Simulation summary

| Compound | Symmetry | Case | Functional | Remark | Total magnetic moment per cell [Bohr magnetons] | Highest spin magnetic moment among all atomic sites [Bohr magnetons] |
|---|---|---|---|---|---|---|
| rock-salt LiCl | Fm-3m | Pt substituting for Li, 1 in 16 | GGA-PBEsol | - | 1 | 0.609 |
| HgCdSTe | R3m, No. 160 | point defect Ag(Cd), on 1 of 7 sublattice sites | DFT-LDA | doubtful | 0.001 | 0.000 |